With r2SCAN+rVV10, we obtain for HfO2 (polar orthorhombic Pca2₁) doped with Er on 6.25% of the cation sublattice and charge-balanced by vacancies on 1.56% of O sites (clamped to the polar phase's (001) plane at -2% biaxial strain, in its own lowest orientation, one quasi-random Hf30Er2O63 cell) an ECN of Er of 6.3, a d_mean(Er), bond length of 2.243 Å, an ECN of Hf of 6.7, a d_mean(Hf), bond length of 2.127 Å, an ECN of O of 3.4 and a d_mean(O), bond length of 2.130 Å. Calculations on antipolar orthorhombic (Pbca) ZrO2 doped with 6.25 cat.% Er, charge-compensated by oxygen vacancies on 1.56% of the O sites (clamped to the polar phase's (001) plane at 0% biaxial strain, in its own lowest orientation, one quasi-random Zr30Er2O63 cell) with r2SCAN+rVV10 yield an ECN of Er of 6.4, a d_mean(Er), bond length of 2.247 Å, an ECN of Zr of 6.7, a d_mean(Zr), bond length of 2.146 Å, an ECN of O of 3.4 and a d_mean(O), bond length of 2.148 Å.